DFT results

Compound  Symmetry  Case  Functional  Result  experimental value
NbC  P63/mmc  -  PBEsol  calculated density 6.750 g/cc; ⟨d_NN⟩ 2.123 angstrom; unit-cell parameter a 3.678 angstrom; lattice parameter c 4.407 angstrom; average Nb-site bond length (5 nearest neighbors) 2.155 angstrom  NbC (cubic, Fm-3m): density 7.82 g/cm³ (298 K)
CeB5C  P4mm  -  PBE  calculated density 5.130 g/cc; ⟨d_NN⟩ 1.785 angstrom; unit-cell parameter a 4.129 angstrom; lattice parameter c 3.915 angstrom; average Ce-site bond length (24 nearest neighbors) 2.981 angstrom  -
Ti4C3  R-3m  -  PBEsol  calculated density 4.371 g/cc; ⟨d_NN⟩ 2.063 angstrom; unit-cell parameter a 3.515 angstrom; lattice parameter c 24.23 angstrom; average Ti-site bond length (4 nearest neighbors) 2.113 angstrom  -
KTaO3  Pm-3m  -3.6% biaxial strain in the (001) plane  PBEsol  calculated density 7.439 g/cc; ⟨d_NN⟩ 2.102 angstrom; min. Ta–1NN distance 1.923 angstrom; maximum first-shell Ta–neighbour separation r_max 2.022 angstrom; lattice strain Δd/d_0 of the (001) planes 1.349 %  unstrained KTaO3 (cubic, Pm-3m): density 7.015 g/cm³ (single crystal)
wurtzite AlP  -  -  LDA  calculated density 2.387 g/cc; ⟨d_NN⟩ 2.354 angstrom; unit-cell parameter a 3.841 angstrom; lattice parameter c 6.310 angstrom; average P-site bond length (4 nearest neighbors) 2.357 angstrom  AlP (cubic, F-43m): density 2.4 g/cm³ (300 K)
Fe3Pd5  Pmm2  -  PBE  calculated density 10.14 g/cc; ⟨d_NN⟩ 2.647 angstrom; unit-cell parameter a 2.754 angstrom; lattice constant b 7.468 angstrom; lattice parameter c 5.573 angstrom; average Pd-site bond length (12 nearest neighbors) 2.744 angstrom  -
GdCrGe3  P63/mmc  -  PBEsol  calculated density 8.085 g/cc; ⟨d_NN⟩ 2.559 angstrom; unit-cell parameter a 6.019 angstrom; lattice parameter c 5.592 angstrom; average Gd-site bond length (12 nearest neighbors) 3.091 angstrom  -
SeO2  P41212  -  PBE  calculated density 3.803 g/cc; ⟨d_NN⟩ 1.689 angstrom; unit-cell parameter a 5.200 angstrom; lattice parameter c 7.167 angstrom; average Se-site bond length (2 nearest neighbors) 1.689 angstrom  SeO2 (downeyite, P42/mbc): density 4.161 g/cm³ (X-ray)
Mn2Fe5NiB4  Pm  -  LDA  calculated density 8.207 g/cc; ⟨d_NN⟩ 2.071 angstrom; unit-cell parameter a 4.967 angstrom; lattice constant b 4.018 angstrom; lattice parameter c 4.979 angstrom; angle β between the conventional lattice vectors a and c 90.70 °  -
BP  P-6m2  started as WC type  PBE+D3(BJ)  calculated density 3.458 g/cc; ⟨d_NN⟩ 2.159 angstrom; unit-cell parameter a 2.982 angstrom; lattice parameter c 2.605 angstrom; minimum pair distance r_min around B sites 2.159 angstrom  BP (sphalerite, F-43m): density 2.9 g/cm³ (low-temperature form)
CsCl-type CsAu  -  +2.4% uniaxial strain along [001]  PBE  calculated density 6.476 g/cc; ⟨d_NN⟩ 3.802 angstrom; min. Au–1NN distance 3.802 angstrom; maximum first-shell Au–neighbour separation r_max 3.802 angstrom; average transverse strain -0.564 %  unstrained CsAu (CsCl type, Pm-3m): density 7.065 g/cm³
Mn2AuIn  P4/mmm  -  PBE  calculated density 10.13 g/cc; ⟨d_NN⟩ 2.779 angstrom; unit-cell parameter a 3.413 angstrom; lattice parameter c 5.934 angstrom; average In-site bond length (10 nearest neighbors) 2.912 angstrom  -
ZrPtSi  P42/mmc  -  PBEsol  calculated density 9.124 g/cc; ⟨d_NN⟩ 2.654 angstrom  -
purple gold (AuAl2)  -  +1.6% uniaxial strain along [001]  PBE  calculated density 7.476 g/cc; ⟨d_NN⟩ 2.626 angstrom; min. Al–1NN distance 2.626 angstrom; maximum first-shell Al–neighbour separation r_max 2.626 angstrom; average transverse strain -0.640 %  unstrained AuAl2 (fcc, Fm-3m): density 7.71 g/cm³ (X-ray density from lattice constant)
YFe2CoH6  Amm2  -  LDA  calculated density 6.326 g/cc; ⟨d_NN⟩ 1.672 angstrom; unit-cell parameter a 4.292 angstrom; lattice constant b 3.363 angstrom; lattice parameter c 9.659 angstrom; mean first-shell distance ⟨R⟩ for the Fe site 1.757 angstrom  -
GeInSbTe4  R3m  -  rVV10  calculated density 6.162 g/cc; ⟨d_NN⟩ 2.995 angstrom; unit-cell parameter a 4.304 angstrom; lattice parameter c 41.30 angstrom; average In-site bond length (6 nearest neighbors) 3.113 angstrom  GeInSbTe4 (trigonal): density 6.4722 g/cm³ (X-ray density from lattice parameters)
Na3AuH4O4  Cm  -  PBEsol  calculated density 4.491 g/cc; ⟨d_NN⟩ 1.427 angstrom; unit-cell parameter a 11.02 angstrom; lattice constant b 6.610 angstrom; lattice parameter c 3.576 angstrom; angle β between the conventional lattice vectors a and c 108.5 °  -
HfSSe  P3m1  -  PBE+D3(BJ)  calculated density 7.006 g/cc; ⟨d_NN⟩ 2.579 angstrom; unit-cell parameter a 3.656 angstrom; lattice parameter c 5.927 angstrom; average Hf-site bond length (6 nearest neighbors) 2.601 angstrom  -
GeTi2O6  C2  -  PBE  calculated density 2.699 g/cc; ⟨d_NN⟩ 1.784 angstrom; unit-cell parameter a 9.476 angstrom; lattice constant b 5.651 angstrom; lattice parameter c 6.076 angstrom; angle β between the conventional lattice vectors a and c 91.58 °  -
BaRu2P2  I4/mmm  -  PBEsol  calculated density 6.929 g/cc; ⟨d_NN⟩ 2.522 angstrom; unit-cell parameter a 4.015 angstrom; lattice parameter c 11.94 angstrom; average Ru-site bond length (4 nearest neighbors) 2.306 angstrom  -
La4P2Se3  P-6m2  -  PBE  calculated density 4.984 g/cc; ⟨d_NN⟩ 2.961 angstrom; unit-cell parameter a 8.925 angstrom; lattice parameter c 4.127 angstrom; average Se-site bond length (4 nearest neighbors) 2.884 angstrom  -
Sr2SnTiO6  I4/m  -  PBE  calculated density 5.601 g/cc; ⟨d_NN⟩ 2.117 angstrom; unit-cell parameter a 5.655 angstrom; lattice parameter c 8.117 angstrom; average Sn-site bond length (6 nearest neighbors) 2.078 angstrom  -
Al2AsBi  R3m  -  PBEsol  calculated density 5.157 g/cc; ⟨d_NN⟩ 2.540 angstrom; unit-cell parameter a 4.246 angstrom; lattice parameter c 20.91 angstrom; average As-site bond length (4 nearest neighbors) 2.532 angstrom  -
GaIn3N4  P3m1  -  PBEsol  calculated density 6.747 g/cc; ⟨d_NN⟩ 2.072 angstrom; unit-cell parameter a 3.448 angstrom; lattice parameter c 11.24 angstrom; average In-site bond length (4 nearest neighbors) 2.138 angstrom  -